{"formula": "SnRu2Mg", "sg": "P4/mmm", "xc": "r²SCAN", "absolute value of the spin moment μ_S at the Ru site (SOC included) [μ_B]": 0.10, "total spin moment M_spin with spin–orbit coupling (SOC) [μB per formula unit]": 0.20}
{"formula": "In2ScK3O6", "sg": "C2/m", "xc": "r2SCAN shifted to the HSE06 gap", "refractive index n (λ → ∞)": 1.86, "high-frequency dielectric constant ε_∞": 3.47, "n(589 nm)": 1.90, "long-wavelength Δn": 0.083, "birefringence Δn at 589 nm": 0.092, "Abbe number V_d": 34}
{"formula": "GaPd8Mn2", "sg": "Immm", "xc": "r²SCAN", "Mn 3d PDOS at E_F (states/eV/Mn atom)": 0.20, "Pd 4d PDOS at E_F (states/eV/Pd atom)": 0.34, "Ga 4s PDOS at E_F (states/eV/Ga atom)": 0.095, "Ga 4p PDOS at E_F (states/eV/Ga atom)": 0.33}
{"formula": "TiNiZnO4", "sg": "P4122", "xc": "r2SCAN+U", "valence-band hole effective mass within the ab plane [m_e]": 18, "m_h* along c [m_e]": 4.9}
{"formula": "Ga3Rh4Cr", "sg": "R-3m", "xc": "r²SCAN", "mean atomic volume [Å^3/atom]": 13.6}
{"formula": "AlNb2Hf", "sg": "P21/m", "xc": "r²SCAN", "hyperbolic spectral bandwidth Δ(ħω) [eV]": 0.00, "average interband ε₂ between 800 and 2500 nm": 45}
{"formula": "Cs2CrN5O15", "sg": "P3221", "xc": "r2SCAN+U", "m_h* along c [m_e]": 8.9}
{"formula": "Ir4LaCaSi4", "sg": "P4/mmm", "xc": "r²SCAN", "interband imaginary permittivity ε″ at 3 eV": 11, "interband imaginary permittivity ε″ at 5 eV": 9.2}